Mn-Co-Ga compound MnCo5Ga2 (I4/mmm), (100) surface, 4.0 Å thick by PBEsol+DMFT -> maximum long-time d-shell magnetic moment in the paramagnetic phase 3.758 μB, largest instantaneous d-shell magnetic moment 3.881 μB
Sc-V-Au compound ScVAu4 (P4/mmm) by PBEsol+DMFT -> maximum long-time d-shell magnetic moment in the paramagnetic phase 2.352 μB, largest instantaneous d-shell magnetic moment 2.844 μB
KNi2TeSe (Cmcm) by PBEsol+DMFT -> maximum long-time d-shell magnetic moment in the paramagnetic phase 0.185 μB, largest instantaneous d-shell magnetic moment 1.021 μB, quasiparticle mass enhancement 1/Z 1.640
Fe-Co-Ni compound FeCo2Ni2 (R-3m) by PBEsol+DMFT -> maximum long-time d-shell magnetic moment in the paramagnetic phase 1.776 μB, largest instantaneous d-shell magnetic moment 2.363 μB
RhCr3S6 (R-3) by PBEsol+DMFT -> maximum long-time d-shell magnetic moment in the paramagnetic phase 2.868 μB, largest instantaneous d-shell magnetic moment 3.147 μB
Co3Al2Si (P4/mmm), (110) surface, 5.9 Å film by PBEsol+DMFT -> maximum long-time d-shell magnetic moment in the paramagnetic phase 0.308 μB, largest instantaneous d-shell magnetic moment 1.393 μB, quasiparticle mass enhancement 1/Z 1.465
Hf2CrN3 (hafnium chromium nitride) (Immm), (001) surface, 18.4 Å thick by PBEsol+DMFT -> maximum long-time d-shell magnetic moment in the paramagnetic phase 2.681 μB, largest instantaneous d-shell magnetic moment 3.020 μB
Cu3Au-type Mn3Pt, Pt-site Sn, Sn doping level: 25% by PBEsol+DMFT -> maximum long-time d-shell magnetic moment in the paramagnetic phase 3.697 μB, largest instantaneous d-shell magnetic moment 3.821 μB